Calculated properties

LC-ωPBE-D3(BJ)/SMD//B3LYP-D4 run on Si-H bond of Si(OSiH3)2(SiH3)-H, a model cluster for native silicon oxide, oxidized by aqueous H2O2 with added HCl, 3 more explicit waters, c(etchant) = 1 mol/L, etchant preassembled, oxidation in one step (remark: this method missed its lab check) finished: effective activation Gibbs energy at 25 °C (maximum rise above the lowest preceding minimum, reactants included) = 144.8 kJ/mol, common logarithm of the transition-state theory (TST) rate per bond per second with 1 molar pre-associated etchant at 25 °C = -12.6
ωB97M-V/SMD//B3LYP-D4 run on the aqueous cleavage of the Si-Si bond of SiF3-SiF3 (a cluster model of silicon) by OH⁻, 3 further explicit waters, etchant at 1 mol/L, associative path (remark: this method missed its lab check) finished: effective activation Gibbs energy at 25 °C (maximum rise above the lowest preceding minimum, reactants included) = 35.5 kJ/mol, log₁₀(k_TST/s⁻¹) per bond (25 °C, [etchant] = 1 M) = 6.6, common logarithm of the per-bond second-order rate constant k_2 in L mol⁻¹ s⁻¹ (Eyring theory, 25 °C, infinite dilution) = 6.6
r2SCAN-D4/SMD//B3LYP-D4 run on Si–C bond cleavage by aqueous HF2⁻ in the low-k organosilicate cluster model Si(OH)3-CH3, microsolvated by 4 extra waters, 1 mol/L etchant, direct reaction without forming an adduct, not the most favorable path found (remark: this method missed its lab check) finished: effective activation Gibbs energy at 25 °C (maximum rise above the lowest preceding minimum, reactants included) = 145.7 kJ/mol
PBE0-D3(BJ)/SMD//B3LYP-D4 run on aqueous oxidation of the Si-H bond of SiH2(CH3)-H (a cluster model of hydrogen-rich SiC or SiCO) by peracetic acid, +3 explicit H2O, 1 M etchant, 1-step oxidation, alternative to the lowest route found (remark: this method missed its lab check) finished: effective activation Gibbs energy at 25 °C (maximum rise above the lowest preceding minimum, reactants included) = 128.2 kJ/mol
PBE0-D3(BJ)/SMD//B3LYP-D4 run on reaction in which OH⁻, accompanied by N(CH3)4⁺, splits the Si–N bond of the silicon nitride model fragment Si(NHSiH3)2(NH2)-NHSiH3 in an aqueous medium, 3 extra explicit H2O, [preassociated etchant] = 1 M, associative mechanism (remark: this method missed its lab check; ωB97M-V's Si-N barriers are far below those from measured etch rates) finished: effective activation Gibbs energy at 25 °C (maximum rise above the lowest preceding minimum, reactants included) = 47.6 kJ/mol, common logarithm of the transition-state theory (TST) rate per bond per second with 1 molar pre-associated etchant at 25 °C = 4.4
DLPNO-CCSD(T)/CBS//B3LYP-D4 plus ωB97M-V/SMD solvation run on the aqueous cleavage of the Si-O bond of Si(OSiH3)F2-OSiH3 (a cluster model of SiO2) by HF2⁻, no further explicit waters, etchant at 1 mol/L, an alternative to the lowest path found, associative path (remark: this method missed its lab check; rough, as a constrained structure stands in for a saddle; with so few waters the barrier may be far off) finished: effective activation Gibbs energy at 25 °C (maximum rise above the lowest preceding minimum, reactants included) = 68.3 kJ/mol
LC-ωPBE-D3(BJ)/SMD//B3LYP-D4 run on Mo–N bond cleavage in MoO2(OH)-NHMoO2OH (a cluster model of the oxidized molybdenum nitride surface) by F⁻ in aqueous solution, explicit solvation by 3 further H2O, 1 mol dm⁻³ etchant, mechanism in which the metal first coordinates the new ligand (remark: this method missed its lab check; the metal has fewer neighbors than in many solids, so may react far more easily than its film; the metal may hold too few waters; ωB97M-V's barriers on metals are below measured ones; forms with a further bridge, which can be much lower, were left out) finished: effective activation Gibbs energy at 25 °C (maximum rise above the lowest preceding minimum, reactants included) = 23.9 kJ/mol, log₁₀(k_TST/s⁻¹) per bond (25 °C, [etchant] = 1 M) = 8.6
PBE0-D3(BJ)/SMD//B3LYP-D4 run on silicon nitride wet-etch step in which water, aided by NH3, cleaves the Si-N bond of the model cluster Si(NH2)(OH)2-NHSiH3 in aqueous solution, microsolvated by 3 extra waters, 1 mol/L etchant, associative route, not the most favorable path found (remark: this method missed its lab check; ωB97M-V's Si-N barriers are far below those from measured etch rates) finished: effective activation Gibbs energy at 25 °C (maximum rise above the lowest preceding minimum, reactants included) = 49.7 kJ/mol
ωB97M-V/SMD//B3LYP-D4 run on In–As bond cleavage in InCl2(H2O)-AsH2 (a cluster model of InAs) by HF in aqueous solution, 3 additional explicit water molecules, 1 M etchant, alternative to the lowest pathway found, incoming group binds to the metal first (remark: this method missed its lab check; the vibrations don't confirm a saddle; the metal has fewer neighbors than in many solids, so may react far more easily than its film; the metal may hold too few waters; ωB97M-V's barriers on metals are below measured ones) finished: effective activation Gibbs energy at 25 °C (maximum rise above the lowest preceding minimum, reactants included) = 78.6 kJ/mol
LC-ωPBE-D3(BJ)/SMD//B3LYP-D4 run on reaction SiF3-SiH2PH2 + OH⁻ in water that cleaves the Si-Si bond (cluster model of P-doped silicon), microsolvated by 3 extra waters, 1 mol/L etchant, associative route, not the most favorable path found (remark: this method missed its lab check; rough, as a constrained structure stands in for a saddle) finished: effective activation Gibbs energy at 25 °C (maximum rise above the lowest preceding minimum, reactants included) = 85.5 kJ/mol
ωB97M-V/SMD//B3LYP-D4 run on Si(NH2)2F-NHSiH3 + HCl reaction in water (Si–N bond breaking, silicon nitride cluster model), 3 extra explicit H2O, [preassociated etchant] = 1 M, associative mechanism (remark: this method missed its lab check; probably overstates the barrier, as another protonated group would leave first; another of the molecules may react from a side branch more easily; ωB97M-V's Si-N barriers are far below those from measured etch rates) finished: effective activation Gibbs energy at 25 °C (maximum rise above the lowest preceding minimum, reactants included) = 73.3 kJ/mol, common logarithm of the transition-state theory (TST) rate per bond per second with 1 molar pre-associated etchant at 25 °C = -0.1
ωB97M-V/SMD//B3LYP-D4 run on the aqueous cleavage of the Ge-Si bond of Ge(SiH3)(OH)F-SiH3 (a cluster model of SiGe) by F⁻, 3 further explicit waters, etchant at 1 mol/L, an alternative to the lowest path found, associative path (remark: this method missed its lab check; rough, as a constrained structure stands in for a saddle; ωB97M-V's barriers for Ge and SiGe are far above those from measured etch rates) finished: effective activation Gibbs energy at 25 °C (maximum rise above the lowest preceding minimum, reactants included) = 128.5 kJ/mol
ωB97M-V/SMD//B3LYP-D4 run on aqueous HfF3-OHf(OH)3 + HF2⁻ reaction (Hf–O cleavage, HfO2 cluster model), explicit solvation by 3 further H2O, 1 mol dm⁻³ etchant, mechanism in which the metal first coordinates the new ligand (remark: this method missed its lab check; the metal has fewer neighbors than in many solids, so may react far more easily than its film; the metal may hold too few waters; ωB97M-V's barriers on metals are below measured ones; forms with a further bridge, which can be much lower, were left out) finished: effective activation Gibbs energy at 25 °C (maximum rise above the lowest preceding minimum, reactants included) = 56.4 kJ/mol, log₁₀(k_TST/s⁻¹) per bond (25 °C, [etchant] = 1 M) = 2.9
ωB97M-V/C-PCM//B3LYP-D4 run on water-induced Si–O bond scission of Si(OH)3-OH in aqueous medium, associative mechanism, in pure water, 6 extra water molecules treated explicitly (remark: this method missed its lab check) finished: effective activation Gibbs energy at 25 °C (maximum rise above the lowest preceding minimum, reactants included) = 87.0 kJ/mol, log10 of the pseudo-first-order Eyring rate constant per bond in s⁻¹ at 25 °C in pure water = -2.5
LC-ωPBE-D3(BJ)/SMD//B3LYP-D4 run on the aqueous cleavage of the Ge-Ge bond of Ge(GeH3)(OH)F-GeH3 (a cluster model of germanium) by water, 3 further explicit waters, in pure water, associative path (remark: this method missed its lab check; ωB97M-V's barriers for Ge and SiGe are far above those from measured etch rates) finished: effective activation Gibbs energy at 25 °C (maximum rise above the lowest preceding minimum, reactants included) = 151.8 kJ/mol, log10 of the pseudo-first-order Eyring rate constant per bond in s⁻¹ at 25 °C in pure water = -13.8
r2SCAN-D4/SMD//B3LYP-D4 run on aqueous In(OH)2(H2O)-AsH2 + OH⁻ reaction (In–As cleavage, InAs cluster model), no additional explicit waters, 1 M etchant, hydrolysis path (remark: this method missed its lab check; the metal has fewer neighbors than in many solids, so may react far more easily than its film; the metal may hold too few waters; with so few waters the barrier may be far off; ωB97M-V's barriers on metals are below measured ones) finished: effective activation Gibbs energy at 25 °C (maximum rise above the lowest preceding minimum, reactants included) = 101.9 kJ/mol, log₁₀(k_TST/s⁻¹) per bond (25 °C, [etchant] = 1 M) = -5.1
ωB97M-V/SMD//B3LYP-D4 run on the aqueous oxidation of the Si-Si bond of Si(SiH3)2F-SiH3 (a cluster model of silicon) by H2SO5, 3 further explicit waters, etchant at 1 mol/L, its parts already together, an alternative to the lowest path found, one-step oxidation (remark: this method missed its lab check) finished: effective activation Gibbs energy at 25 °C (maximum rise above the lowest preceding minimum, reactants included) = 108.7 kJ/mol
ωB97M-V/C-PCM//B3LYP-D4 run on aqueous Si(OH)3-OSiH3 + HF2⁻ reaction (Si–O cleavage, SiO2 cluster model), microsolvated by 6 extra waters, 1 mol/L etchant, associative route (remark: this method missed its lab check) finished: effective activation Gibbs energy at 25 °C (maximum rise above the lowest preceding minimum, reactants included) = 60.8 kJ/mol, log₁₀(k_TST/s⁻¹) per bond (25 °C, [etchant] = 1 M) = 2.1
LC-ωPBE-D3(BJ)/SMD//B3LYP-D4 run on cleavage of the Si–O bond by aqueous F⁻ in the Si(OH)2F-OSiH3 cluster model of SiO2, 1 extra explicit H2O, 1 M etchant, associative mechanism (remark: this method missed its lab check; with so few waters the barrier may be far off) finished: effective activation Gibbs energy at 25 °C (maximum rise above the lowest preceding minimum, reactants included) = 67.5 kJ/mol, log₁₀(k_TST/s⁻¹) per bond (25 °C, [etchant] = 1 M) = 1.0
ωB97M-V/SMD//B3LYP-D4 run on SiF3-Si(SiH3)2GeH3 SiGe cluster model with its Si-Si bond oxidized by HO2⁻ in aqueous solution, pathway other than the lowest located, oxidation via two or more elementary steps, 3 additional waters treated explicitly, 1 molar etchant (remark: this method missed its lab check; rough, as a constrained structure stands in for a saddle) finished: effective activation Gibbs energy at 25 °C (maximum rise above the lowest preceding minimum, reactants included) = 85.1 kJ/mol
r2SCAN-D4/SMD//B3LYP-D4 run on Si–N bond cleavage in SiF3-NHCH3 (a cluster model of SiCN) by H3PO4 in aqueous solution, microsolvated by 3 extra waters, 1 mol/L etchant, associative route (remark: this method missed its lab check; ωB97M-V's Si-N barriers are far below those from measured etch rates) finished: effective activation Gibbs energy at 25 °C (maximum rise above the lowest preceding minimum, reactants included) = 64.0 kJ/mol, log₁₀(k_TST/s⁻¹) per bond (25 °C, [etchant] = 1 M) = 1.6
PBE0-D3(BJ)/SMD//B3LYP-D4 run on Si–Si oxidation reaction between the HO2⁻ anion and the Si(SiH3)(OH)2–SiH3 molecular cluster model of silicon in water, 1 further explicit water, etchant at 1 mol/L, an alternative to the lowest path found, multistep oxidation (remark: this method missed its lab check; with so few waters the barrier may be far off) finished: effective activation Gibbs energy at 25 °C (maximum rise above the lowest preceding minimum, reactants included) = 34.2 kJ/mol
PBE0-D3(BJ)/SMD//B3LYP-D4 run on acid hydrolysis of the Ge–O bond in the SiGe cluster model Ge(SiH3)3-OH by aqueous H3O⁺, microsolvated by 3 extra waters, 1 mol/L etchant, associative route (remark: this method missed its lab check) finished: effective activation Gibbs energy at 25 °C (maximum rise above the lowest preceding minimum, reactants included) = 35.8 kJ/mol, log₁₀(k_TST/s⁻¹) per bond (25 °C, [etchant] = 1 M) = 6.5